DFT results

According to r2SCAN meta-GGA, MoReSi2 [P-6m2] has an E_form of -0.25 eV/atom.
At the r2SCAN meta-GGA level, Sc7ZrO4 [R3m] shows an E_form of -2.03 eV/atom.